First-principles data

ScAl2 (Cmmm), neutral H_i, 72-atom supercell
functional: HSE12s
DOS within ~0.4 eV of EF: 0.318 states/eV per atom